DFT results

## ordered Mg₀.₅Cd₀.₅Se [Cm], (010)-oriented surface, 6.4 Å film
HISS+SOC results
E_vac − E_CBM: 3.41 eV

## YAuO [P4/nmm], (100)-oriented surface, 9.5 Å film
SG4 results
E_vac − E_CBM: 3.40 eV

## MgSi₂O₅ [Cmcm], (001)-oriented surface, 19.2 Å film
DFT (r2SCAN) results
E_vac − E_CBM: 3.38 eV

## lithium cadmium borate [P1̄], (110)-oriented surface, 4.4 Å film
hybrid DFT (HSE06) results
E_vac − E_CBM: 2.36 eV

## CaZnP [C2/m], (001) surface, 12.5 Å film
N12 results
E_vac − E_CBM: 1.81 eV

## Ti₂Fe₃Sb₂ [R3m], (112̄0)-oriented surface, 4.2 Å film
DFT (r2SCAN) results
E_vac − E_CBM: 3.97 eV

## SnO2 [Pnma], (100) surface, 9.2 Å film
DFT (LDA) results
E_vac − E_CBM: 6.79 eV
measured: SnO2 (P42/mnm): electron affinity = 4.8 eV

## Ca₆S₅ [C2/m], (010)-oriented surface, 17.9 Å film
DFT (r2SCAN) results
E_vac − E_CBM: 2.34 eV

## ThTlTe₂Br [P2₁/m], (001)-oriented surface, 9.1 Å film
TASK results
E_vac − E_CBM: 3.30 eV

## In₃NAsSb [Cm], (010)-oriented surface, 8.2 Å film
hybrid DFT (HSE06) results
E_vac − E_CBM: 4.07 eV

## Na₃LaCl₆ [R3̄], (112̄0)-oriented surface, 7.0 Å film
PBEsol+D3(BJ) results
E_vac − E_CBM: 2.37 eV

## TiVC [I4̄m2], (100)-oriented surface, 4.1 Å film
hybrid DFT (HSE06) results
E_vac − E_CBM: 3.42 eV